First-principles data

gas-phase dissociation MnCp(CO)(CNMe) → Mn(CO)(CNMe) + Cp, CNMe: methyl isocyanide
functional: PBE0-D3(BJ)//ωB97X-D3(BJ)
remark: not checked against measurements; a ground state's spin is unsure
bond dissociation energy at 0 K: 3.34 eV

Fe(CO)$_{3}$ + PF$_{3}$ dissociation channel of the isolated Fe(CO)$_{3}$(PF$_{3}$) molecule
functional: ωB97M-V//ωB97X-D3(BJ)
remark: not checked against measurements; a ground state's spin is unsure
bond dissociation energy at 0 K: 1.29 eV

gas-phase dissociation InMe3(OMe2) → InMe3 + Me2O
functional: CCSD(T)//ωB97X-D3(BJ)
remark: not checked against measurements
bond dissociation energy at 0 K: 0.58 eV

gas-phase dissociation NbCl5(NCMe) → NbCl4(NCMe) + Cl, NCMe: acetonitrile
functional: B2GP-PLYP-D3(BJ)//ωB97X-D3(BJ)
remark: not checked against measurements
bond dissociation energy at 0 K: 2.99 eV